formula; space group; functional; remark; FeCu4S4–FeCu4Se4 mixing energy (I-42m endmembers as reference) [meV per atom]
Cu4FeS2Se2; Fmm2, orthorhombic; rMS-RPBEl; doubtful: it includes the strain energy of another functional's geometry; 4.193